First-principles data

[r2SCAN] wurtz-stannite ZnCu2SiS4 (remark: without LO-TO splitting): highest zone-center phonon frequency = 516 cm⁻¹
[LDA] ScGaZnO4 in R3m: calculated band gap = 2.4 eV
[r2SCAN] Al4GaN5 in Immm, ε_biax = -3.6% in the (001) plane (remark: without LO-TO splitting): highest zone-center phonon frequency = 832 cm⁻¹
[rVV10] TiReS3Se in P3m1 (remark: without LO-TO splitting): highest zone-center phonon frequency = 382 cm⁻¹
[LDA] NaYOsH6 in F-43m, pressure: 8 GPa: calculated band gap = 2.8 eV
[r2SCAN+SOC] Pd5Pb in R32: formation energy = -0.2 eV per atom
[r2SCAN+D3(BJ)] HfPtS4 in C2/m: volume = 21 Å³ per atom
[PET-OMat-S (machine-learned potential)] HfPdGa in P-6m2: shear modulus (Hill average) = 45.11 GPa, Young's modulus (Hill average) = 120.8 GPa, elastic constant C11 = 226.2 GPa, elastic constant C12 = 112.0 GPa, elastic constant C13 = 95.26 GPa, elastic constant C33 = 127.5 GPa